r2SCAN-L predicts that MgGe2 (R-3m) has a volume per atom of 21 Å³ per atom.